Task: estimate the r²SCAN+rVV10 result for tBuOH adsorbed on bare cubic TaN(100), distorted (coverage 0.65 per nm², intact) (remark: the thin slab distorts; the surface is metastable, as it has a lower form).
Answer: shortest O_ads–Ta_surf bond distance 2.22 angstrom, maximum change in C–O bond length upon adsorption 0.030 angstrom and maximum change in O–H bond length upon adsorption 0.014 angstrom